r2SCAN+rVV10 gives the reaction SiH2Cl2(g) → SiHCl2* + H* (dissociative adsorption) at the two atoms of one dimer (bare Si and bare Si) on clean Si(001)-2×1, with one C atom in the nearest like top site that isn't bonded to the site (2.36 nm² cell) a length of the new Si-Si bond in the product of 2.33 Å and a length of the new H-Si bond in the product of 1.49 Å.

LC-ωPBE-D3(BJ)/SMD//B3LYP-D4 predicts that aqueous Si-O bond rupture in the Si(OSiH3)2(NH2)-OSiH3 cluster model of Si oxynitride with H3PO4 as the etching species (with 3 extra explicit water molecules and 1 M etchant, via an associative route) (remark: this method missed its lab check; the change with temperature is unreliable; probably overstates the barrier, as another protonated group would leave first) has a log10 of the Eyring rate per bond in s⁻¹ (80 °C, 1 mol/L of etchant) of 4.9 and a log10 of the Eyring rate per bond in s⁻¹ (160 °C, 1 mol/L of etchant) of 4.8.

DFT-PBEsol predicts that Rh_2 cluster on β-Si3N4(10-10) with 4.5 NH2 and 4.5 NH groups per nm² (minimum-energy configuration found, non-reacted with the surface) (remark: the same calculation in r2SCAN+rVV10 missed its lab check; may include a change of the surface itself; an atom lies within the surface) has an energy per atom relative to the bulk metal of 3.34 eV and a binding energy per atom against free atoms (positive if bound) of 3.34 eV.

DFT (r2SCAN) predicts that substitutional Al on the Zn site complexed with substitutional N on the O site in indium gallium zinc oxide (P2/m) (cation-ordered phase, lowest-total-energy configuration at each defect charge) (remark: its two charges lie on unlike sites or axes; not checked against measurements) has a transition level above valence band (+1/0) of 0.51 eV, a pressure coefficient of the transition level's height above the valence band (+1/0) of -22 meV/GPa and a pressure coefficient of the transition level's depth below the conduction band (+1/0) of 42 meV/GPa.